Calculations on ZnGaAlTeSe₃ (space group P1) with DFT-HSE06 yield a computed direct gap Eg^dir of 2.62 eV, a computed Eg^SOC of 2.49 eV and a computed direct band gap with SOC of 2.49 eV.
With r2SCAN+U, we obtain for NiCoFeF₆ (space group P4₂nm) a net spin moment of 0.0 μB per atom.
With DFT-HSE06, we obtain for Gd₂NF₃ (space group C2/m) a computed direct gap Eg^dir of 4.54 eV.
Calculations on Cs₂(NO₂)(NO₃) (space group Ima2) with DFT-r2SCAN yield an average volume per atom of 19 A^3/atom.
With DFT-r2SCAN, we obtain for W₄SiB (space group P4/mcc) a mean W Bader volume of 14.6 Å^3, a mean Si Bader volume of 12.4 Å^3 and a mean B Bader volume of 9.1 Å^3.
Calculations on ScW₂Tc₃ (space group P4/mmm) with DFT-r2SCAN yield a resistivity–mean free path product along the worst axis of 28.1 ×10⁻¹⁶ Ω m².
Calculations on La₂Pt₃GeSi₄ (space group P4̄m2) with DFT-r2SCAN yield a crystal density of 9.41 g/cm^3.
Calculations on Rb₂LiSbS₄ (space group Fddd) with r2SCAN+rVV10 yield an average volume per atom of 29 A^3/atom.
With DFT-r2SCAN, we obtain for MgIn₂Sn₃ (space group Cmmm) a mean Bader effective charge QB of Mg of 1.49 e, a mean Bader effective charge QB of In of 0.16 e and a mean Bader effective charge QB of Sn of -0.60 e.
Calculations on Ca₂ScTaN₄ (space group P2/m) with DFT-r2SCAN yield a mean Ca Bader volume of 11.4 Å^3, a mean Sc Bader volume of 8.8 Å^3, a mean Ta Bader volume of 10.2 Å^3 and a mean N Bader volume of 14.5 Å^3.
Calculations on Bi (space group I4/mmm) with r2SCAN+rVV10 yield an ε2 at 3 eV excluding the intraband (Drude) term of 7.6 and an ε2 at 5 eV excluding the intraband (Drude) term of 2.1.
Calculations on SrLaFeRuO₆ (space group Pc) with r2SCAN+U yield a principal EFG component Vzz at the Sr site of -3.98 ×10²¹ V/m², an asymmetry parameter of the electric field gradient at Sr of 0.55, an unsigned quadrupole coupling constant (QCC) of Sr of 29.4 MHz, a position of the highest-frequency peak in the strontium NQR spectrum of 4.78 MHz, a principal EFG component Vzz at the La site of -10.3 ×10²¹ V/m² and an asymmetry parameter of the electric field gradient at La of 0.55.
With HSE06 with spin–orbit coupling, we obtain for BaCuAs (space group P63/mmc) an electron effective mass m* of 0.40 mₑ.
With DFT-r2SCAN, we obtain for RbNdP₄O₁₂ (space group C2/c) a Rb 4p electron count per atom (filled states) of 6.0, a centroid of the occupied Rb 4p PDOS (E_VBM = 0) of -8.19 eV, a Nd 5d electron count per atom (filled states) of 1.1, a centroid of the occupied Nd 5d PDOS (E_VBM = 0) of -3.53 eV, a P 3p electron count per atom (filled states) of 1.1 and a centroid of the occupied P 3p PDOS (E_VBM = 0) of -5.66 eV.
With r2SCAN+U, we obtain for CaMoSbO₆ (space group C2/c) a distance between the nearest molybdenum and oxygen atoms of 1.92 Å, a distance between the nearest antimony and oxygen atoms of 1.95 Å and a distance between the nearest calcium and oxygen atoms of 2.37 Å.
With r2SCAN shifted to the HSE06 gap, we obtain for AlMo₄S₈ (space group F4̄3m) a 589 nm absorption coefficient due to k-conserving transitions of 9.5 per μm and a limiting efficiency of a 0.5-micrometre-thick solar cell based on the direct absorption spectrum of 21.3 %.